Calculated properties

formula & symmetry & theory & volume [Å3/atom] \\
\hline
MgNiO3 & R-3 & DFT (r2SCAN) & 9.3 \\